Simulation summary

## ZrCuGa5 in P4/mmm
PBEsol results
room-temperature resistivity: 32.2 μΩ-cm